PtNiCu6 (C2/m) | HSE06 hybrid DFT (remark: doubtful: it includes the strain energy of another functional's geometry) | E_form: -0.04 eV/atom
VSn3SSe7 (Pm), ultrathin sheet, 1L | HISS | net magnetic moment μ: 0.08 Bohr magnetons per atom
TaWS2Se2, point defect As_Se (next to 1 Ta and 2 W) in a sheet, 1 in every 12 substituted | r2SCAN meta-GGA | density of electronic states g(E) within roughly 0.4 eV on either side of the Fermi level: 0.420 states/eV per atom
NiAuIn4(1 0 1) (P4/mmm), 3.7-Å-thick slab | DFT (PBEsol) | surface energy σ: 0.78 J m⁻²
CaZnAl (C2/m), neutral O interstitial, 36-atom cell, from the pure elements | SevenNet-l3i5 (machine-learned potential) | ΔEf: -3.69 eV
BaFeRhP2 (I-4m2) | DFT (PBEsol) | E_form: -0.98 eV/atom
Na6FeS4 (P6_3mc), point defect Cu_Fe, 1 in every 4 substituted | r2SCAN meta-GGA | net magnetic moment of the simulation cell (spin only): 13 Bohr magnetons | largest atomic spin magnetic moment: 3.523 Bohr magnetons
CsTlTcFCl5 (Imm2) | PET-MAD-S 1.6 (machine-learned potential) | volume: 27.3 Å³/atom